1. SiH(CH3)2(a) → SiHCH3(a) + CH3(a) on the molybdenum (110) surface: r²SCAN+rVV10//rev-vdW-DF2 (remark: the same calculation in rev-vdW-DF2 missed its lab check) forward activation barrier from the adsorbed reactant 0.45 eV
2. SiC* → C* + Si* on Ru(10-15): rev-vdW-DF2 (remark: this method missed its lab check) forward activation barrier from the adsorbed reactant 0.13 eV
3. loss of one Cl atom from adsorbed SiCl2I2 to the surface, forming SiClI2* and Cl*, on Si-terminated CoSi2(111): optB88-vdW//rev-vdW-DF2 (remark: the same calculation in rev-vdW-DF2 missed its lab check) forward activation barrier from the adsorbed reactant 0.98 eV, transition-state energy relative to the gas-phase reactant 0.27 eV
4. elementary step SiBr2Cl2* + * → SiBr2Cl* + Cl* on C54-TiSi2(111) with Si termination: r²SCAN+rVV10//rev-vdW-DF2 (remark: the same calculation in rev-vdW-DF2 missed its lab check) forward activation barrier from the adsorbed reactant 0.65 eV, transition-state energy relative to the gas-phase reactant 0.20 eV
5. CH2COH* → CH2CO* + H* on Ir(111): rev-vdW-DF2 (remark: this method missed its lab check) forward activation barrier from the adsorbed reactant 0.59 eV
6. the reaction CO2* → CO* + O* on Rh(111) precovered with 9.9 CO per nm², 1.01 nm² cell: rev-vdW-DF2 (remark: this method missed its lab check on clean surfaces' barriers; the barrier may be too high, as the path starts above the reactants' lowest state) forward activation barrier from the adsorbed reactant 1.36 eV, reverse reaction barrier with respect to separately adsorbed products 1.06 eV, transition-state energy relative to the gas-phase reactant 1.11 eV, E_TS(covered) − E_TS(clean), both relative to the gas phase 0.80 eV
7. reaction Mo(C6H6)* → Mo(cyclo[CCHCHCHCHCH])* + H* on Si-terminated tetragonal MoSi2(112) precovered with 9.7 Si per nm², supercell area of 1.24 nm²: optB88-vdW//rev-vdW-DF2 (remark: the same calculation in rev-vdW-DF2 missed its lab check on clean surfaces' barriers; the surface itself rearranges; the layer rearranges into a lower form than its reference; the layer has a lower arrangement that the search missed; the barrier may be far too high, as the path may not begin at the reactant's lowest pose; counts from the reactant's rearranged layer; the top may be too high, as its layer is in a higher form than the reactant's; the barrier may be too low, as DFT didn't follow the whole path) forward activation barrier from the adsorbed reactant 2.57 eV, reverse reaction barrier with respect to separately adsorbed products 2.18 eV